First-principles data

amorphous-phase InGaZnO4, O atom (neighbours Ga at 1.92 Å (which has 5 O), Zn at 1.92 Å (3 O), Zn at 1.97 Å (4 O); 3.32 Å from the defect) at an O vacancy (charge 0; the missing O was bonded to 1 In, 1 Ga and 2 Zn; nearest metals Ga at 1.8 Å, In at 2.3 Å, Zn at 2.5 Å, Zn at 2.5 Å and Zn at 3.2 Å), 1 eV broadening applied, energy calibrant: measured ZnO peak | LAK with a full core hole on r2SCAN geometries (remark: not checked against measurements; a learned potential made the glass) | peak absorption cross section at the oxygen K edge (1st peak out of 2): 1.12 Mb | maximum cross-section σ_max of O K-edge absorption peak 2 of 2: 0.64 Mb